DFT results

## cubic Al(111)/trigonal Ag₂BaS₂(0001) stack
r2SCAN+rVV10 results
remark: this method failed a lab check: work of separation
separation work: 1.18 J/m²

## (001) stannite-type CdCu₂GeTe₄ surface
r2SCAN+rVV10 results
remark: may be polar
specific surface energy: 0.90 J/m²

## cubic NbFeSb(110) with a tetragonal PbTiO₃(100) overlayer
r2SCAN+rVV10 with HSE06 band edges results
VBM of PbTiO₃ relative to NbFeSb: -1.86 eV
CBM of PbTiO₃ relative to NbFeSb: -0.259 eV

## orthorhombic CrB(010) contact to cubic GeTe(100)
r2SCAN+rVV10 with HSE06 band edges results
remark: this method failed a lab check: a barrier's change between two metals on one substrate
electron injection barrier: 0.252 eV
hole injection barrier: 0.0296 eV

## Fm-3m Ag(111) on P-31m InSiTe3(0001)
r2SCAN+rVV10 with HSE06 band edges results
remark: this method failed a lab check: a barrier's change between two metals on one substrate
electron injection barrier: 0.103 eV
hole injection barrier: 0.770 eV

## cubic RhSi(100) contact to monoclinic Bi₂Se₃O₁₀(110)
r2SCAN+rVV10 with HSE06 band edges results
remark: this method failed a lab check: a barrier's change between two metals on one substrate
electron injection barrier: 1.02 eV
hole injection barrier: 3.67 eV

## Fm-3m MnO(100) on F-43m CdS(110)
r2SCAN+rVV10 with HSE06 band edges results
VBM of MnO relative to CdS: 0.702 eV
CBM of MnO relative to CdS: 1.60 eV

## cubic Pt(100) contact to tetragonal KAlF₄(001)
r2SCAN+rVV10 with HSE06 band edges results
remark: this method failed a lab check: a barrier's change between two metals on one substrate
electron injection barrier: 6.91 eV
hole injection barrier: 2.79 eV

## P63/mmc Mg(0001) on P-62m Pd2Si(11-21)
r2SCAN+rVV10 results
separation work: 2.32 J/m²
closest atomic contact across the interface: 2.51 Å
CPD: -1.21 eV

## rhombohedral Ni₃S₂(01-12)/trigonal BaZnO₂(10-12) stack, lattice match 2
r2SCAN+rVV10 results
closest atomic contact across the interface: 1.85 Å
dipole-induced potential shift at the interface: 2.38 eV

## tetragonal Mo₂N(001) contact to rhombohedral Ba₃V₂O₈(0001)
r2SCAN+rVV10 with HSE06 band edges results
remark: this method failed a lab check: a barrier's change between two metals on one substrate
electron injection barrier: 0.448 eV
hole injection barrier: 4.89 eV

## P-4m2 HgCdTe2(001) [zincblende (100)] on Fm-3m CaS(100)
r2SCAN+rVV10 results
separation work: 0.333 J/m²
closest atomic contact across the interface: 2.78 Å
dipole-induced potential shift at the interface: 0.509 eV

## GaAsSb (Sb content 68.75%)/Al₀.₈₇₅Ga₀.₁₂₅As₀.₄₃₇₅Sb₀.₅₆₂₅ on a (001) GaAs₀.₃₁₂₅Sb₀.₆₈₇₅ substrate
HSE06 + spin-orbit coupling results
CBM of Al₀.₈₇₅Ga₀.₁₂₅As₀.₄₃₇₅Sb₀.₅₆₂₅ relative to GaAs₀.₃₁₂₅Sb₀.₆₈₇₅: 0.395 eV
VBM of GaAs₀.₃₁₂₅Sb₀.₆₈₇₅ relative to Al₀.₈₇₅Ga₀.₁₂₅As₀.₄₃₇₅Sb₀.₅₆₂₅: 0.471 eV
theoretical bandgap of GaAs₀.₃₁₂₅Sb₀.₆₈₇₅: 0.605 eV
theoretical bandgap of Al₀.₈₇₅Ga₀.₁₂₅As₀.₄₃₇₅Sb₀.₅₆₂₅: 1.47 eV

## Os(0001)/TiO2-terminated SrTiO₃(001) interface
r2SCAN+rVV10 with HSE06 band edges results
electron injection barrier: 0.421 eV

## (015) Mo₃Ti surface (Immm)
r2SCAN meta-GGA results
specific surface energy: 3.06 J/m²

## Cu deposited on InGaAs₂(110)
r2SCAN with HSE06 band edges results
remark: this method failed a lab check: a barrier's change between two contacts on one III–V crystal; this method failed a lab check: a barrier's change between two nitrides or other such compounds on Si or Ge
electron injection barrier: 0.0106 eV
hole injection barrier: 0.508 eV

## cubic CaSe(100) with a cubic ZrO₂(111) overlayer
r2SCAN+rVV10 with HSE06 band edges results
VBM of ZrO₂ relative to CaSe: -2.84 eV
CBM of ZrO₂ relative to CaSe: -0.694 eV

## orthorhombic LaYO₃(100)/tetragonal SrHCl(001) stack
r2SCAN+rVV10 results
separation work: 0.487 J/m²
closest atomic contact across the interface: 2.33 Å
dipole-induced potential shift at the interface: -0.946 eV

## GaSr/a-SiO₂ interface
r2SCAN meta-GGA results
remark: a learned potential made the glass
Φm,eff: 2.86 eV
vacuum WF of the gate electrode with the dielectric removed: 2.52 eV
unrelaxed work of separation: 2.08 J/m²

## Fm-3m LuS(100) on Cmcm InVO4(001)
r2SCAN+rVV10 with HSE06 band edges results
remark: this method failed a lab check: a barrier's change between two metals on one substrate
electron injection barrier: 0.393 eV
hole injection barrier: 4.26 eV

## P4/mmm Sr2Nb5O9(001) on Pnma BaCu2Se2(100)
r2SCAN+rVV10 with HSE06 band edges results
remark: this method failed a lab check: a barrier's change between two metals on one substrate
electron injection barrier: 0.0987 eV
hole injection barrier: 1.59 eV

## PtSe₂/MoSe₂ van der Waals heterostructure
r2SCAN+rVV10 with HSE06 band edges results
remark: this method failed a lab check: barrier for holes
VBM of MoSe₂ relative to PtSe₂: 0.190 eV

## Mo₀.₇₅W₀.₂₅Se₂/HfS₂ van der Waals heterostructure
r2SCAN+rVV10 with HSE06 band edges results
CBM of Mo₀.₇₅W₀.₂₅Se₂ relative to HfS₂: 1.09 eV

## CH on Bi2Se3
r2SCAN+rVV10 with HSE06 band edges results
remark: unreliable, as it has next to no gap
CBM of CH relative to Bi₂Se₃: 4.11 eV